With rev-vdW-DF2, we obtain for the reaction NiCl2* + Al* → AlCl* + NiCl* on Al/Ni-terminated NiAl(110) precovered with 12.8 Al per nm² (surface cell area 0.94 nm²) (remark: the surface itself rearranges; the barrier may be too low, as DFT didn't follow the whole path; DFT didn't follow the whole path) a Ni-Cl distance in the transition state (breaking bond) of 2.34 Å, a Cl-Al distance in the transition state (forming bond) of 2.79 Å, a magnitude of the transition state's imaginary frequency (rigid slab) of 65 cm-1, a net Bader charge on the adsorbate in the transition state of -2.82 e and a zero-point correction to the forward barrier of -0.01 eV.